DFT results

sodium dihydrogen phosphide (C2/c) by r2SCAN + spin-orbit coupling => band gap Eg including spin-orbit coupling (r2SCAN) 2.65 eV
La2Hf2O7 (Cmc21) by r2SCAN + spin-orbit coupling => band gap Eg including spin-orbit coupling (r2SCAN) 4.49 eV [measured: La2Hf2O7 (amorphous): optical gap = 5.45 eV (film, indirect, annealed at 900 C, transmittance Tauc plot)]